Calculated properties

compound  system  functional  remark  depth of the bulk conduction band minimum below the mean vacuum level of the two faces [eV]
free-standing (010) slab of polar orthorhombic (Pca21) HfO₂ with 6 cation layers  bare slab, polar direction along c  r2SCAN+rVV10  not checked against measurements; the k-mesh can miss a band edge  2.84
free-standing (110) slab of polar orthorhombic (Pca21) ZrO₂ with 8 cation layers  polar axis [001], HF-covered surfaces (3 HF/37 Å² each)  one-shot HSE06 on r2SCAN+rVV10 orbitals and geometries  not checked against measurements; sensitive to the arrangement of H; the k-mesh can miss a band edge  3.00